DFT results

| formula | symmetry | case | theory | remark | result |
|---|---|---|---|---|---|
| Sr2Ag3In | Cm, no. 8 | at a pressure of 1 GPa | r2SCAN+SOC | - | average volume per atom 26 Å^3/atom |
| Ba2SiF8 | C2/m | - | PBEsol+D3 | without LO-TO splitting | highest Γ-point phonon frequency 787 cm⁻¹ |
| CaMnRhP2 | I-4m2, no. 119 | under uniaxial strain of +0.5% in the [100] direction | r2SCAN | - | length of lattice vector c 9.846 Å; volumetric mass density 5.586 g/cc; mean nearest-neighbour distance 2.444 Å; min. Mn–1NN distance 2.280 Å; maximum first-shell bond length around manganese 2.289 Å; average strain perpendicular to the loading direction -0.162 % |
| TiNb2Co | Imm2, no. 44 | using the TiMo2Co cell parameters | PBEsol+DMFT | - | maximum long-time d-shell magnetic moment in the paramagnetic phase 0.352 Bohr magnetons; highest instantaneous on-site magnetic moment of the d electrons 1.753 Bohr magnetons; effective mass enhancement 1.330 |
| Lu2B | Fm-3m, no. 225 | - | SevenNet-l3i5 (machine-learned potential) | - | C44 52.79 GPa; ν_VRH 0.345; polycrystalline longitudinal sound velocity 3.598 km s⁻¹; vt (polycrystal) 1.749 km s⁻¹; Debye temperature from elastic constants 213.7 K |
| TaAu | P4/nmm, no. 129 | - | EAM (force field) | doubtful: it relaxed to a cell whose proportions differ from the given one's by over 8% | average volume per atom 18 Å^3/atom |
| Al4As3Bi | P-43m, no. 215 | using the Ga4As3Bi cell parameters | HSE06 | - | theoretical VBM–CBM gap 1.0 eV |
| MgBePb2P4 | I-4, no. 82 | - | MS1 | - | orientationally averaged effective hole mass (harmonic average) 0.193 m₀ |
| HfTiSi | I4/mmm | - | HSE06 | without LO-TO splitting | highest Γ-point phonon frequency 356 cm⁻¹ |
| BaMn2Sn2 | I4/mmm, no. 139 | applied [100]–[001] shear of +0.75% | r2SCAN | - | mean nearest-neighbour distance 2.963 Å; min. Ba–1NN distance 3.675 Å; maximum first-shell bond length around barium 3.810 Å |
| Ca2RhAgN | P4/mmm, no. 123 | - | LDA | - | formation energy -0.7 eV per atom |
| Ca3IrAl3Si2 | P-62m | - | MACE-MPA-0 (machine-learned potential) | - | G_Hill 51.04 GPa; E_Hill 126.1 GPa; C11 123.0 GPa; C12 41.24 GPa; C13 59.16 GPa; C33 160.6 GPa |